[harmonic transition-state theory on optB88-vdW//rev-vdW-DF2] the reaction Ru(cyclo[C(CH2)CHCHCHCH])* → Ru* + cyclo[C(CH2)CHCHCHCH]* on Ru(0001) (remark: the same calculation in rev-vdW-DF2 missed its lab check on barriers; DFT didn't follow the whole path): log10 of the forward rate coefficient in s⁻¹ at 200 °C = 8.4, log10 of the forward rate coefficient in s⁻¹ at 300 °C = 9.2, log10 of the forward rate coefficient in s⁻¹ at 400 °C = 9.7, log10 of the site-normalized backward rate constant in s⁻¹ at unit coverages, 300 °C = 4.9
[harmonic transition-state theory on optB88-vdW//rev-vdW-DF2] N2H4* + O* -> NH2NH* + OH* on Mo (110) (remark: the same calculation in rev-vdW-DF2 missed its lab check on barriers; the barrier may be too low, as DFT didn't follow the whole path): base-10 logarithm of the per-site forward rate constant in s⁻¹ at 200 °C and unit coverages = 6.5, base-10 logarithm of the per-site forward rate constant in s⁻¹ at 300 °C and unit coverages = 7.6, base-10 logarithm of the per-site forward rate constant in s⁻¹ at 400 °C and unit coverages = 8.4, log10 of the site-normalized backward rate constant in s⁻¹ at unit coverages, 300 °C = 6.5